clean monoclinic HfO₂(1̄11) surface, C atom (in C2F3O2; bonded to 3 F and C) of reacted CF3COOH (split into C2F3O2 (on Hf) and H (on O)), surface concentration Γ = 0.76 nm⁻²; PBEsol ΔSCF on r²SCAN+rVV10 geometries (remark: not checked against measurements; other products may be lower); C 1s binding energy shift relative to C bonded to 3 F and C in gas-phase CF₃COOH -1.62 eV
aluminium nitride, Hf-for-Al substitution, charge 0, spin 1/2, about Cs symmetry, nucleus: Al with 4 N at 1.90 to 1.92 Å, 2.98 Å from the atom with the most spin, mean of 2 alike; DD-PBE0 on HSE06 geometries (remark: the isotropic part lacks core polarization); ²⁷Al isotropic hyperfine coupling constant 8.01 MHz; ²⁷Al dipolar hyperfine coupling b (A∥ = a_iso + 2b) 7.88 MHz